formula; symmetry; system; theory; ²⁷Al nuclear quadrupole coupling constant (NQCC) [MHz]; η; N↑ − N↓ in the atom's Voronoi cell [electrons]; s-projected spin magnetization within the atom's PAW sphere [electrons]; p-projected spin magnetization within the atom's PAW sphere [electrons]; Nd↑ − Nd↓ in the atom's PAW sphere [electrons]
wurtzite AlN; P6_3mc; Zn_Al-Zn_Al associate, charge +1, spin 3/2, about Cs symmetry, nucleus: Al with 4 N at 1.87 to 1.91 Å, 1.91 Å from the atom with the most spin, mean of 2 alike, the lower in isotropic coupling's size of 2 such; HSE06; 4.85; 0.46; -0.003; -0.003; -0.004; 0.003